crystal & space group & method & remark & result \\
\hline
NiRh & C2/m & DFT (r2SCAN) & - & optical reflectivity R at 450 nm 71 %; optical reflectivity R at 550 nm 71 %; optical reflectivity R at 633 nm 73 %; optical reflectivity R at 650 nm 73 % \\
Ca2MgTaO6 & P2_1/c & DFT (r2SCAN) & - & Ca 3d partial density of states at the Fermi level per eV per Ca atom 0.059; Ta 5d partial density of states at the Fermi level per eV per Ta atom 0.021; O 2p partial density of states at the Fermi level per eV per O atom 0.94 \\
Tl4CdPu3O12 & Im-3m & DFT (r2SCAN) & - & ΔEf -1.99 eV atom⁻¹ \\
SrAu3Ga & P6_3/mmc & DFT (r2SCAN) & - & mean Bader atomic volume of strontium 18.2 Å³; mean Bader atomic volume of gold 26.2 Å³; mean Bader atomic volume of gallium 13.2 Å³ \\
Zr2Fe3Rh & P63/mmc & DFT (r2SCAN) & - & electric field gradient (EFG) Vzz at zirconium nuclei -0.23 ×10²¹ V/m²; (Vxx − Vyy)/Vzz at the Zr site 0.00; magnitude of CQ(Zr) 0.960 MHz; highest nuclear quadrupole resonance frequency of zirconium 0.288 MHz; electric field gradient (EFG) Vzz at iron nuclei -3.27 ×10²¹ V/m²; (Vxx − Vyy)/Vzz at the Fe site 0.37 \\
Rb3Tm3NpS8 & R-3m & r²SCAN+rVV10 & 4f levels left out & energy above the hull (EAH) 1 meV atom⁻¹; density 4.99 g/cm3; net magnetic moment excluding 4f moments 3 μB per formula unit \\
BaPd2Si2 & C2/c & DFT (r2SCAN) & - & Drude plasma frequency 2.82 eV; Fermi velocity vF (rms) 4.45 ×10⁵ m/s; bulk resistivity × electron mean free path 29.0 ×10⁻¹⁶ Ω m²; min. plasma freq. 2.60 eV; maximum plasma frequency 3.04 eV; product of resistivity and electron mean free path along the most favourable axis 25.5 ×10⁻¹⁶ Ω m² \\
ZrNi5P2 & Immm & DFT (r2SCAN) & - & σ_abs/V for a small spherical nanoparticle in water at λ = 400–700 nm 17 μm²/μm³; σ_abs/V for a small spherical nanoparticle in water at λ = 700–1350 nm 5.9 μm²/μm³ \\